First-principles data

| crystal | space group | case | functional | remark | E_form [eV] |
|---|---|---|---|---|---|
| W2MoN3 (tungsten molybdenum nitride) | R32 | neutral Vac_N center, 24-atom simulation cell, with respect to the elemental phases | GGA-PBEsol | - | 0.3 |
| 3R-molybdenum ditelluride | - | neutral Vac_Te center (site 1 of 2), 36-atom cell, Mo-rich growth conditions | r²SCAN | doubtful: it includes the strain energy of another functional's geometry | 2.1 |
| Al2As2GaP | P3m1 | neutral Al_Ga center, 24-atom simulation cell, with respect to the elemental phases | PET-OMat-S (machine-learned potential) | - | -0.3 |
| La3YO6 (lanthanum yttrium oxide) | P3m1 | neutral Cu_i center, 30-atom simulation cell, with respect to the elemental phases | LDA | doubtful: it includes the strain energy of another functional's geometry | 3.4 |
| CdPb3SSe3 | R3m | neutral Pb_Cd center, 32-atom simulation cell, with respect to the elemental phases | r²SCAN | - | 0.1 |
| rock-salt lanthanum monoselenide | Fm-3m | neutral C_i center, 32-atom cell, Se-rich growth conditions | GGA-PBE | - | 1.9 |
| Hf2S4Te2Zr | - | neutral Vac_Hf center in a sheet, 36-atom simulation cell, with respect to the elemental phases | GGA-PBE | doubtful: it includes the strain energy of another functional's geometry | 5.8 |
| Cs3RbF4 (cesium rubidium fluoride) | Pm-3m | neutral Vac_F center (next to 4 Cs and 2 Rb), 32-atom simulation cell, with respect to the elemental phases | GGA-PBEsol | - | 5.9 |
| As2In3N | P3m1 | neutral N_As center (site 2 of 2), 24-atom simulation cell, with respect to the elemental phases | MACE-MPA-0 (machine-learned potential) | - | 1.0 |
| wurtzite boron nitride | - | neutral Vac_N center, 36-atom cell, B-rich growth conditions | GGA-PBEsol | - | 5.3 |
| WMo3N4 (tungsten molybdenum nitride) | P-3m1 | neutral Vac_W center, 32-atom simulation cell, with respect to the elemental phases | GGA-PBE | - | -0.9 |
| Ge2PbC3 | P3m1 | neutral Ge vacancy (site 1 of 2), 24-atom cell, from the pure elements | vdW-DF-cx | doubtful: it includes the strain energy of another functional's geometry | 0.6 |
| AsB12P | R3m | neutral Vac_B center (site 3 of 4), 56-atom simulation cell, with respect to the elemental phases | MACE-MPA-0 (machine-learned potential) | - | 2.5 |
| monoclinic ZrO2 | P21/c | neutral O vacancy (3-fold site), 24-atom cell, Zr-rich | GGA-PBEsol | doubtful: it includes the strain energy of another functional's geometry | 1.0 |
| GeSi5C5Sn | Cm | neutral Si vacancy (site 2 of 5), 36-atom cell, from the pure elements | PET-MAD-S 1.6 (machine-learned potential) | - | 4.4 |
| Th-Rh-Al compound ThRhAl | P31m | neutral Vac_Rh center (next to 6 Al and 3 Th), 27-atom simulation cell, with respect to the elemental phases | GGA-PBEsol | - | 3.4 |